Computed values

## hydroxylated α-cristobalite SiO₂(101) (4.9 OH/nm², single silanols), etch step (*CH2)Si(CH3)3 + HCl(g) → *CH3 + SiCl(CH3)3(g) (HCl breaking the last Si-C back bond), 1.63 nm² surface cell
rev-vdW-DF2//r2SCAN+rVV10 results
remark: not checked against measurements
initial-state adsorption energy Ead (negative for binding): -0.30 eV
energy of the separated products relative to the separated reactants: -0.85 eV
ΔEr for the most favorable site identified (isolated reactants → isolated products): -0.91 eV
final-state energy relative to the separated reactants (products still adsorbed): -1.43 eV
E_des of the gaseous product: 0.58 eV